crystal  space group  method  bulk modulus [GPa]
trigonal LiNi2Cu9  P-3m1, No. 164  SevenNet-l3i5 (machine-learned potential)  134
monoclinic Co2Ni3PtCu8  C2, No. 5  EAM (force field)  153
orthorhombic Li2SOH2  Pmn21, No. 31  PBEsol  33
orthorhombic ordered Sn0.75Si0.25O2  Immm, No. 71  rigid-ion Morse (force field)  226